First-principles data

compound  space group  system  method  remark  result  experiment
LiAlP2S6  C2/c  sheet, 1 layer  HSE06+BSE  -  binding energy of the first direct exciton 1.310 eV; energy of the lowest optically active exciton 3.072 eV  -
MoTe2  P-6m2  sheet, 2 layers  HSE06+BSE  -  binding energy of the first direct exciton 0.278 eV; energy of the lowest optically active exciton 1.174 eV  -
(001)-oriented SnF3 surface  Fm-3m  d_slab = 4.3 Å  HSE06+BSE  -  binding energy of the first direct exciton 2.431 eV; energy of the lowest optically active exciton 2.454 eV  -
Al2ZrO5  Cmcm  -  HSE06+BSE  -  binding energy of the first direct exciton 1.105 eV; energy of the lowest optically active exciton 5.628 eV; index of refraction at 589 nm (excitons included) 1.944  -
(001)-oriented SnGe2 surface  I41/amd  4.5 Å thick hydrogen-passivated film  HSE06+BSE  -  binding energy of the first direct exciton 0.776 eV; energy of the lowest optically active exciton 2.294 eV  -
KAgLa2Cd2F12  P-6  -  HSE06+BSE  doubtful  binding energy of the first direct exciton 1.768 eV; index of refraction at 589 nm (excitons included) 1.614  -
BaO  P4/nmm  -  HSE06+BSE  -  binding energy of the first direct exciton 0.565 eV; index of refraction at 589 nm (excitons included) 2.140  BaO (Fm-3m): exciton binding energy = 56 meV; BaO (rock-salt, Fm-3m): refractive index = 1.98 (at 589 nm)
NiPtS4  P2/m  2D slab, 1 ML  HSE06+BSE  -  binding energy of the first direct exciton 0.476 eV  -
Mo2S2SeTe  Cm  2D slab, 1 ML  HSE06+BSE  -  binding energy of the first direct exciton 0.499 eV; energy of the lowest optically active exciton 1.450 eV  -
MoCa2O5  I4mm  -  HSE06+BSE  -  binding energy of the first direct exciton 2.075 eV; energy of the lowest optically active exciton 2.611 eV; reflectance (589 nm) 10.95 %; n at 589 nm 1.989  -
AgLiCs2Br4  P4mm  -  HSE06+BSE  -  binding energy of the first direct exciton 0.855 eV; energy of the lowest optically active exciton 3.316 eV; absorption edge at α = 10 μm⁻¹ 3.174 eV; reflectance (589 nm) 9.903 %; n at 589 nm 1.918  -
SnTiZrS6  R3  2D slab, 1 ML  HSE06+BSE  -  binding energy of the first direct exciton 0.580 eV; energy of the lowest optically active exciton 1.185 eV  -